Simulation summary

- monoclinic TiNbO₄(111̄) surface in Cm, terminated by 3 O, with 2 Ti beneath and, on the other side, terminated by 3 O, with TiNb₂ beneath: DFT (r2SCAN) average surface energy 0.99 J/m2, mean direction-averaged surface stress (tensile positive) -0.3 N/m
- orthorhombic Cu₃Si(010) surface in Pmmn, CuSi-terminated, with 2 Cu beneath and, on the other side, terminated by 2 Cu, with CuSi beneath: DFT (r2SCAN) average surface energy 1.51 J/m2, mean direction-averaged surface stress (tensile positive) 0.9 N/m
- tetragonal Cd₂TeSe(001) surface in P4̄m2, terminated by a half-occupied layer of Cd, with Se beneath and, on the other side, terminated by a half-occupied layer of Cd, with Te beneath: r²SCAN+rVV10 average surface energy 0.50 J/m2, mean direction-averaged surface stress (tensile positive) 0.1 N/m
- A-site-ordered perovskite CaCu₃Mn₄O₁₂(310) surface, O-terminated, with CuMn₂ (out of Cu₂Mn₂) and O beneath and, on the other side, terminated by Cu (out of Cu₂Mn₂), with 3 O beneath: DFT (r2SCAN) average surface energy 1.50 J/m2, mean direction-averaged surface stress (tensile positive) 0.8 N/m
- ZrNiGa in P-62m, (10-10) surface, ending in ZrNiGa over Ga and, on the other side, ending in Ga over Ni: DFT (r2SCAN) average surface energy 2.15 J/m2, mean direction-averaged surface stress (tensile positive) 1.8 N/m
- double perovskite Ba₂ScNbO₆(100) surface, ScNbO₄-terminated, with Ba₂O₂ beneath and, on the other side, Ba₂O₂-terminated, with ScNbO₄ beneath: DFT (r2SCAN) average surface energy 1.18 J/m2, position of filled surface states above the valence band edge 0.88 eV, mean direction-averaged surface stress (tensile positive) 1.8 N/m
- orthorhombic CaPd₃P(011) surface in Aea2, terminated by a half-occupied layer of Pd, with Pd and PdP beneath and, on the other side, terminated by a half-occupied layer of Pd, with Pd and P beneath: DFT (r2SCAN) average surface energy 1.28 J/m2, mean direction-averaged surface stress (tensile positive) 1.0 N/m
- BaAuSn3 in I4mm, (101) surface, ending in half a plane of Ba over Sn and Au and, on the other side, ending in half a plane of Ba over Sn and Sn: DFT (r2SCAN) average surface energy 0.60 J/m2, mean direction-averaged surface stress (tensile positive) 0.8 N/m
- La5Cu4AuAl15 in I4mm, (101) surface, ending in La over Al, Cu, Al, Al, La, Al, Cu, Al, Al, La, Al and Au and, on the other side, ending in Al over Al, Cu, Al, La, Al, Al, Cu, Al, La, Al, Al and Au: DFT (r2SCAN) average surface energy 1.39 J/m2, mean direction-averaged surface stress (tensile positive) 1.5 N/m
- cubic TaMnRuRh(111) surface in F4̄3m, terminated by a half-occupied layer of Rh, with Mn beneath and, on the other side, terminated by a half-occupied layer of Rh, with Ta beneath: DFT (r2SCAN) average surface energy 2.86 J/m2, mean direction-averaged surface stress (tensile positive) 2.6 N/m
- cubic Nb₃Ir(111) surface in Pm3̄n, terminated by 3 Nb, with Ir beneath and, on the other side, Ir-terminated, with 3 Nb beneath: DFT (r2SCAN) average surface energy 2.87 J/m2, mean direction-averaged surface stress (tensile positive) 3.1 N/m
- LaNi4Rh in Cmmm, (001) surface, ending in LaNi2 over Ni2Rh and, on the other side, ending in Ni2Rh over LaNi2: DFT (r2SCAN) average surface energy 2.02 J/m2, mean direction-averaged surface stress (tensile positive) 1.3 N/m
- Ca3Rh4Al12 in P63/mmc, (10-11) surface, ending in Al over Al and 2 Ca and, on the other side, ending in 4 Al over 2 Al: DFT (r2SCAN) average surface energy 1.49 J/m2, mean direction-averaged surface stress (tensile positive) 1.8 N/m
- orthorhombic Ca₂Ru₂O₇(101) surface in Ima2, terminated by a half-occupied layer of O, with O and 2 O beneath: DFT (r2SCAN) average surface energy 1.11 J/m2, mean direction-averaged surface stress (tensile positive) 1.0 N/m
- orthorhombic MgCo₆AsP₃(001) surface in Amm2, Mg-terminated, with Co beneath and, on the other side, terminated by 2 Co, with P beneath: DFT (r2SCAN) average surface energy 1.98 J/m2, mean direction-averaged surface stress (tensile positive) 1.0 N/m
- tetragonal La₂RhBi₄(101) surface in P4̄m2, terminated by a half-occupied layer of Bi, with Bi and RhBi beneath and, on the other side, terminated by a half-occupied layer of Bi, with Bi and La beneath: r²SCAN+rVV10 average surface energy 0.89 J/m2, mean direction-averaged surface stress (tensile positive) 0.8 N/m
- monoclinic NiPt₃Si₄(100) surface in P2₁/m, Si-terminated, with Si and Ni₂Pt₂ beneath and, on the other side, terminated by 2 Si, with 4 Pt beneath: DFT (r2SCAN) average surface energy 1.78 J/m2, mean direction-averaged surface stress (tensile positive) 2.8 N/m
- orthorhombic Ca₄Ni₄Ge₃(001) surface in Cmcm, Ca-terminated, with Ni beneath and, on the other side, CaGe-terminated, with Ca beneath: DFT (r2SCAN) average surface energy 1.01 J/m2, mean direction-averaged surface stress (tensile positive) 1.2 N/m
- tetragonal TmMn₁₂(100) surface in I4̄m2, Mn-terminated, with Mn and 4 Mn beneath and, on the other side, TmMn₄-terminated, with Mn beneath: DFT (r2SCAN) average surface energy 1.74 J/m2, mean direction-averaged surface stress (tensile positive) 0.0 N/m
- cubic CdPd₃O₄(111) surface in Pm3̄n, Pd₃O₄-terminated, with Cd beneath and, on the other side, Cd-terminated, with Pd₃O₄ beneath: DFT (r2SCAN) average surface energy 1.43 J/m2, mean direction-averaged surface stress (tensile positive) 1.1 N/m
- cubic ZrNiBi(100) surface in F4̄3m, Ni-terminated, with ZrBi beneath and, on the other side, ZrBi-terminated, with Ni beneath: DFT (r2SCAN) average surface energy 1.16 J/m2, mean direction-averaged surface stress (tensile positive) 0.6 N/m
- tetragonal LaIr₂SnP(001) surface in P4/nmm, La-terminated, with Ir beneath and, on the other side, Sn-terminated, with 2 Ir beneath: DFT (r2SCAN) average surface energy 1.37 J/m2, mean direction-averaged surface stress (tensile positive) 0.8 N/m
- rhombohedral Sn₃IrS₈(101̄7) surface in R3̄m, terminated by S (out of 3 S), with S, 2 S (out of 3 S), 2 Sn, S (out of 3 S) and S beneath and, on the other side, terminated by 2 S (out of 3 S), with S (out of 3 S), S, SnIr, 2 S (out of 3 S) and 2 Sn beneath: r²SCAN+rVV10 average surface energy 0.35 J/m2, mean direction-averaged surface stress (tensile positive) 0.0 N/m
- hexagonal Ni₆Si₂B(112̄1) surface in P6̄2m, terminated by 2 Si, with 2 Ni beneath and, on the other side, NiB-terminated, with 3 Ni beneath: DFT (r2SCAN) average surface energy 2.09 J/m2, mean direction-averaged surface stress (tensile positive) 2.8 N/m